Calculated properties

At the LAK on r²SCAN geometries level, an O atom (bonded to 3 Ga and 1 Zn at 1.85 to 2.24 Å) in amorphous InGaZnO_x (In/Ga/Zn molar ratio 1/4/1) (defect-free, melt-quenched sample 6) (remark: such values missed their lab check; a learned potential made the glass) shows a ¹⁷O quadrupole coupling C_Q (eQV_zz/h) of -4.22 MHz.

At the r²SCAN+rVV10 level, SiH2(NHtBu)2 adsorbed on bare wurtzite ZnO(10-10) (molecular adsorbate, areal density 0.54 nm⁻²) (remark: at best metastable, as a reacted form is lower in r2SCAN+rVV10) shows a surface distortion energy of 1.31 eV, an E(adsorbate in adsorbed geometry) − E(relaxed free adsorbate) of 4.19 eV, an interaction energy of the deformed adsorbate and surface of -8.54 eV and a nonlocal dispersion component of E_ads of -0.74 eV.

According to r2SCAN meta-GGA, cobalt replacing aluminum at a Σ9 (221)/[1-10] symmetrical tilt grain boundary in RuAl with the CsCl structure (solute coverage of 1.25 nm⁻²) has a shortest Co–Ru interatomic distance of 2.34 angstrom, a shortest Co–Al interatomic distance of 2.72 angstrom, a Q_Bader of solute Co of -0.07 e and a Δδn (normal expansion, relative to clean GB) of -0.01 angstrom.

At the r2SCAN meta-GGA level, Mo segregant at the Ta-terminated Cu(111)/WC-type TaN(0001) coincidence interface (area per solute 0.66 nm², supercell with 4:3 surface cells, rotation angle 30°, in-plane strains in TaN of -0.6% and -0.6%) (remark: this method missed its lab check; an idealized interface, with no sites tried inside the TaN; the host has moments that may be an artifact; the conductor would break within itself first) shows a ΔW_sep per solute atom (Rice-Wang), solute on the TaN fracture surface, negative for embrittlement of 0.25 eV and a W_sep(segregated) − W_sep(clean) per unit area, solute on the TaN fracture surface of 0.06 J/m².